{"compound": "AlNiCu2", "space_group": "Pmm2", "method": "PET-OMat-S (machine-learned potential)", "remark": "without LO-TO splitting", "highest-frequency Γ mode without LO–TO splitting [cm⁻¹]": 312}
{"compound": "K2CaCdP2", "space_group": "P-4m2", "method": "PET-OMat-S (machine-learned potential)", "remark": "without LO-TO splitting", "highest-frequency Γ mode without LO–TO splitting [cm⁻¹]": 275}
{"compound": "Ti4NiAl", "space_group": "I422", "method": "PBEsol", "remark": "without LO-TO splitting", "highest-frequency Γ mode without LO–TO splitting [cm⁻¹]": 432}
{"compound": "B1 scandium monosulphide", "system": "+2.4% uniaxial strain along [110]", "method": "PET-OMat-S (machine-learned potential)", "remark": "without LO-TO splitting", "highest-frequency Γ mode without LO–TO splitting [cm⁻¹]": 307}